First-principles data

We ran r2SCAN meta-GGA on an O vacancy with added H near the interface of amorphous SiO2 on amorphous InGaZnO4 (model 2) (2.1 Å into the amorphous InGaZnO4 from interface 2) (remark: one site in one model; one charge is only metastable; the glass itself may hold the carrier; the passivant doesn't stay bonded at the defect; its depth differs with its charge; the same calculation in HSE06 missed its lab check) and found that its transition level above valence band of amorphous InGaZnO4 (+3/+1) is 2.10 eV.